DFT results

We ran r2SCAN on a PdNiGeSi(1 0 0) slab (Pmn2_1) (5.2 Å thick film) (remark: doubtful: it includes the strain energy of another functional's geometry) and found that its surface energy per unit area is 1.35 J/m².
We ran LDA on an AlB3P2As2(11-20) slab (R3m) (8.5 Å thick film) and found that its surface energy per unit area is 1.25 J/m².